W on In's site next to interstitial F in InGaZnO4 (P2/m) (Ga and Zn ordered in rows, charge +1, spin 1/2, on the In site with 6 O at a mean 2.19 Å, about Cs symmetry, nucleus: In with 6 O at 2.14 to 2.24 Å, 3.31 Å from the atom with the most spin, mean of 2 alike) was studied in HSE06 hybrid DFT (remark: sensitive to the k-mesh), where its e²Qq/h of ¹¹⁵In equals 193 MHz, its EFG asymmetry (V_xx − V_yy)/V_zz equals 0.45, its ∫(ρ↑ − ρ↓) dV over the atom's Voronoi cell equals 0.020 electrons, its s-orbital spin population in the atom's PAW sphere equals 0.018 electrons, its spin-up minus spin-down p occupation in the atom's PAW sphere equals 0.006 electrons and its d-projected spin magnetization within the atom's PAW sphere equals 0.001 electrons.
Within r2SCAN on HSE06 geometries, the F_O–C_O center in bixbyite In2O3 (No. 206) (charge 0, spin 1/2, about C1 symmetry, nucleus: In with 4 O at 2.11 to 2.23 Å and 1 C at 2.17 Å, 2.17 Å from the atom with the most spin) (remark: this charge is never the stable one; the sign means little, as η is near 1) is found to have an e²Qq/h of ¹¹⁵In of -338 MHz.
Within DD-PBE0 on HSE06 geometries, the Li_i–In_Hf center in monoclinic HfO2 (No. 14) (charge +1, spin 1/2, about C1 symmetry, nucleus: In with 7 O at 2.11 to 2.46 Å and 1 Li at 2.36 Å, part of the defect, 4.44 Å from the atom with the most spin) is found to have an e²Qq/h of ¹¹⁵In of 179 MHz and a ∫(ρ↑ − ρ↓) dV over the atom's Voronoi cell of 0.004 electrons.
Within HSE06 hybrid DFT, Cd on Ga's site next to In on Ga's site in wurtzite GaN (P63mc) (charge 0, spin 1/2, about Cs symmetry, nucleus: In with 4 N at 2.10 to 2.11 Å, part of the defect, 5.15 Å from the atom with the most spin) is found to have an e²Qq/h of ¹¹⁵In of 47.7 MHz, an EFG asymmetry (V_xx − V_yy)/V_zz of 0.49, a ∫(ρ↑ − ρ↓) dV over the atom's Voronoi cell of 0.002 electrons, a s-orbital spin population in the atom's PAW sphere of -0.003 electrons, a spin-up minus spin-down p occupation in the atom's PAW sphere of 0.002 electrons and a d-projected spin magnetization within the atom's PAW sphere of 0.004 electrons.